Simulation summary

LiCaN (Pnma, no. 62)
functional: HSE06
calculated VBM–CBM gap: 2.40 eV

iodine dioxide (IO2) (Fdd2, no. 43)
functional: HSE06
calculated VBM–CBM gap: 3.08 eV

cubic perovskite NaBeH3
functional: HSE06
calculated VBM–CBM gap: 1.79 eV

Na2AgCd2O2F3 (I4mm, no. 107)
functional: HSE06
calculated VBM–CBM gap: 1.20 eV

MgInAlTe4 (I-4, no. 82)
functional: HSEsol
calculated VBM–CBM gap: 1.80 eV

BaMg2F6 (Fm-3m, no. 225)
functional: HSE06
calculated VBM–CBM gap: 9.59 eV

graphite (carbon) (P63/mmc, no. 194)
functional: HSE06
calculated VBM–CBM gap: 0.00 eV
measured: band gap = 0.0 eV (graphite, 0 K)

SrH2 (Fm-3m)
functional: an optimally tuned hybrid with spin-orbit coupling
calculated VBM–CBM gap: 3.06 eV

Li2TiWO6 (R3, no. 146)
functional: HSE06
calculated VBM–CBM gap: 4.47 eV

La2H4Te (P-3m1, no. 164)
functional: r2SCANh
calculated VBM–CBM gap: 1.59 eV

Ra2RuH6 (Fm-3m, no. 225)
functional: HSE06
calculated VBM–CBM gap: 3.11 eV

Li2HfI6 (R-3, no. 148)
functional: r2SCAN+rVV10
calculated VBM–CBM gap: 2.41 eV

Li3Bi-type sodium nitride
functional: HSE06
calculated VBM–CBM gap: 0.69 eV

AgFe(CO3)2 (R-3, no. 148)
functional: r2SCANh
calculated VBM–CBM gap: 2.22 eV

HfS2Br2 (C2/m, no. 12)
functional: HSE06
calculated VBM–CBM gap: 2.57 eV

KCu2VS4 (Ama2, no. 40)
functional: r2SCAN+D3
calculated VBM–CBM gap: 1.24 eV